{"formula": "3C-SiC", "case": "C-H pair (C_Si–Hᵢ), 3C polytype, charge 0, spin 1/2, about C3v symmetry, nucleus: C with 4 Si at 1.88 to 1.89 Å, 4.37 Å from the atom with the most spin, mean of 3 alike", "xc": "HSE06", "principal ¹³C hyperfine value (smallest in size) [MHz]": 21.6, "principal ¹³C hyperfine value (middle in size) [MHz]": 21.6, "principal ¹³C hyperfine value (largest in size) [MHz]": 25.2, "core-polarization part of the isotropic ¹³C hyperfine coupling [MHz]": -0.68}
{"formula": "C", "sg": "Fd-3m", "case": "Si on C's site next to a vacancy of C, charge 0, spin 1, about D3d symmetry, nucleus: C with 4 C at 1.54 to 1.56 Å, 1.54 Å from the atom with the most spin, mean of 6 alike", "xc": "HSE06", "principal ¹³C hyperfine value (smallest in size) [MHz]": -3.07, "principal ¹³C hyperfine value (middle in size) [MHz]": -4.43, "principal ¹³C hyperfine value (largest in size) [MHz]": -4.52, "core-polarization part of the isotropic ¹³C hyperfine coupling [MHz]": 0.14}